DFT results

K3LaY2Te6 [C2/m, #12]; r²SCAN+rVV10; Te 5s orbital occupancy per atom 1.7; centroid of the occupied Te 5s PDOS (E_VBM = 0) -9.94 eV; Te 5p orbital occupancy per atom 4.8; centroid of the occupied Te 5p PDOS (E_VBM = 0) -1.52 eV